Computed values

Fe2CoGe [F-43m], Fe 2p core level, reference: LaFePO, in space group 129
functional: r²SCAN
binding energy below the Fermi energy: 707.24 eV
core-level ΔEb: 0.44 eV
initial-state BE shift: 0.15 eV
BE shift due to core-hole screening: 0.29 eV

TiTaC2 [P4/mmm], C 1s core level, reference: graphite, in space group 194
functional: r²SCAN
binding energy below the Fermi energy: 282.24 eV
core-level ΔEb: -2.16 eV
initial-state BE shift: -0.78 eV
BE shift due to core-hole screening: -1.39 eV

bcc wolfram, W 4f7/2 core-level photoemission
functional: HSE
binding energy below the Fermi energy: 31.32 eV

3R-niobium(IV) selenide, Nb 3d core-level photoemission, reference: niobium, in space group 229
functional: r²SCAN
binding energy below the Fermi energy: 203.38 eV
core-level ΔEb: 1.08 eV
initial-state BE shift: 1.36 eV
BE shift due to core-hole screening: -0.29 eV